Simulation summary

VW4Ge2Si8 in Fmm2, neutral W vacancy (next to 1 Ge and 9 Si), 45-atom cell by r2SCAN+SOC -> density of states within about 0.4 eV of the Fermi energy 0.249 states/eV per atom
Hf3Ti2C5 in C2/m by r²SCAN -> density of states within about 0.4 eV of the Fermi energy 0.135 states/eV per atom
AlB2-type NbB2 in P6/mmm by PBEsol -> density of states within about 0.4 eV of the Fermi energy 0.322 states/eV per atom
Sc4AuZn3 in P4/mmm, point defect Li_Zn (site 3 of 3), substituted fraction x = 1/12 by PBEsol -> density of states within about 0.4 eV of the Fermi energy 0.825 states/eV per atom